r2SCAN+rVV10 run on Cs2TcI2Br4 (I4/mmm) finished: occupation n_4p per Br atom = 5.4, bromine 4p band centre (filled states only, valence band top at zero) = -2.03 eV
r2SCAN+rVV10 run on Y6Bi3Sb2Te (C2/m) finished: occupation n_4d per Y atom = 2.0, occupation n_6s per Bi atom = 1.6, bismuth 6s band centre (filled states only, Fermi level at zero) = -11.23 eV, occupation n_6p per Bi atom = 3.9, bismuth 6p band centre (filled states only, Fermi level at zero) = -2.64 eV, occupation n_5s per Sb atom = 1.5
r2SCAN run on Ba5Ga2Al3Sn (P-6m2) finished: occupation n_5p per Ba atom = 6.0, barium 5p band centre (filled states only, Fermi level at zero) = -14.02 eV, occupation n_4s per Ga atom = 1.4, gallium 4s band centre (filled states only, Fermi level at zero) = -5.61 eV, occupation n_4p per Ga atom = 2.8, gallium 4p band centre (filled states only, Fermi level at zero) = -1.74 eV
r2SCAN run on La5ScZn6 (Immm) finished: occupation n_3d per Zn atom = 9.9, zinc 3d band centre (filled states only, Fermi level at zero) = -7.16 eV
r2SCAN run on La3HfP4 (Cmmm) finished: occupation n_5d per La atom = 2.0, occupation n_4f per La atom = 0.2, lanthanum 4f band centre (filled states only, Fermi level at zero) = -2.03 eV, occupation n_5d per Hf atom = 2.7, occupation n_3p per P atom = 3.9, phosphorus 3p band centre (filled states only, Fermi level at zero) = -2.68 eV
r2SCAN run on Sc2N (P63mc) finished: occupation n_3d per Sc atom = 1.7, scandium 3d band centre (filled states only, Fermi level at zero) = -2.20 eV, occupation n_2p per N atom = 4.2, nitrogen 2p band centre (filled states only, Fermi level at zero) = -4.35 eV
r2SCAN run on EuAsO2Cl (P21/m) finished: occupation n_5d per Eu atom = 0.8, europium 5d band centre (filled states only, valence band top at zero) = -6.00 eV, occupation n_4f per Eu atom = 6.9, europium 4f band centre (filled states only, valence band top at zero) = -0.14 eV, occupation n_4s per As atom = 1.4, arsenic 4s band centre (filled states only, valence band top at zero) = -10.53 eV
r2SCAN+rVV10 run on LaSnBi3 (Pbcm) finished: occupation n_6s per Bi atom = 1.8, bismuth 6s band centre (filled states only, Fermi level at zero) = -10.88 eV, occupation n_6p per Bi atom = 3.2, bismuth 6p band centre (filled states only, Fermi level at zero) = -2.51 eV
r2SCAN run on YPd5Ga2 (I4/mmm) finished: occupation n_4d per Y atom = 1.9, yttrium 4d band centre (filled states only, Fermi level at zero) = -2.86 eV, occupation n_4d per Pd atom = 9.3, palladium 4d band centre (filled states only, Fermi level at zero) = -3.28 eV, occupation n_4s per Ga atom = 1.0, gallium 4s band centre (filled states only, Fermi level at zero) = -7.52 eV
r2SCAN run on LaRhCuZn (R3m) finished: occupation n_3d per Cu atom = 9.7, copper 3d band centre (filled states only, Fermi level at zero) = -3.22 eV, occupation n_3d per Zn atom = 10, zinc 3d band centre (filled states only, Fermi level at zero) = -7.29 eV
r2SCAN run on BaTa(PO4)2 (C2/m) finished: occupation n_2p per O atom = 4.9, oxygen 2p band centre (filled states only, valence band top at zero) = -6.40 eV
r2SCAN run on Zr2IrSi (Amm2) finished: occupation n_4d per Zr atom = 3.0, zirconium 4d band centre (filled states only, Fermi level at zero) = -2.63 eV, occupation n_5d per Ir atom = 7.9, iridium 5d band centre (filled states only, Fermi level at zero) = -3.43 eV, occupation n_3p per Si atom = 3.1, silicon 3p band centre (filled states only, Fermi level at zero) = -3.40 eV